Simulation summary

Q: What does transition-state theory on optB88-vdW//r2SCAN+rVV10 give for ZrCl4 adsorbed on a full inhibitor layer of (dimethylamino)trimethylsilane (bound by SiMe3(NMe2) + H* → SiC3H9* + C2H7N; 2.8 per nm²), less one molecule per cell, on amorphous SiO2 with 4.1×10¹⁴ OH/cm² (cell footprint 1.45 nm², gas pressure set to 10 Pa) (remark: not checked against measurements; one patch of a glass that a learned potential made; the slab has a lower form; with estimated vibrations)?
A: The common logarithm of the fraction of sites occupied by the intact molecule at equilibrium at 250 °C, disregarding reactions is -3.5.

Task: estimate the transition-state theory on r2SCAN+rVV10 result for MoO2Cl2 adsorbed on a full inhibitor layer of pyridine (bound by pyridine → C5H4N* + ½ H2; 4.7 per nm²) on clean W(110) surface (cell footprint 1.48 nm², gas pressure set to 10 Pa) (remark: not checked against measurements; it binds more strongly between the inhibitors; the adsorbed precursor is ionized, so this holds only at about one per cell; with estimated vibrations).
Answer: common logarithm of the fraction of sites occupied by the intact molecule at equilibrium at 400 °C, disregarding reactions -5.8

Task: estimate the transition-state theory on r2SCAN+rVV10 result for (cyclopentadienyl)tris(dimethylamido)hafnium adsorbed on β-Si3N4(0001) surface terminated with 6.0 OH nm⁻² and 6.0 NH nm⁻² (cell footprint 1.50 nm², gas pressure set to 10 Pa) (remark: not checked against measurements; the slab has a lower form).
Answer: common logarithm of the fraction of sites occupied by the intact molecule at equilibrium at 250 °C, disregarding reactions -8.8

Task: estimate the transition-state theory on optB88-vdW//r2SCAN+rVV10 result for (dimethylamino)dimethyl(octyl)silane adsorbed on clean Ru(0001) surface (cell footprint 1.57 nm², gas pressure set to 10 Pa) (remark: not checked against measurements; crowded by its periodic images).
Answer: common logarithm of the fraction of sites occupied by the intact molecule at equilibrium at 250 °C, disregarding reactions 0.0